r2SCAN run on O-site N dopant in a-InGaZnO4 (3 K/ps quench), at an O site originally bonded to Ga at 1.84 Å, Ga at 1.86 Å, In at 2.20 Å, Fermi level at the conduction band minimum, against ½N2 and ½O2 (remark: a learned potential made the glass; not checked against measurements, and a related check on crystals missed; one site in one model) finished: defect formation energy, q = -1 = 3.60 eV
r²SCAN+rVV10 run on WF6 on a-SiO2 with 2.1 Me3SiO and 2.1 OH per nm², coverage 0.69 per nm², intact (remark: not checked against measurements; distant slab atoms move, so it may depend on the cell's size; one small patch, and a learned potential made the glass; the surface is metastable, as it has a lower form) finished: ΔE_ads (negative means binding) = -0.65 eV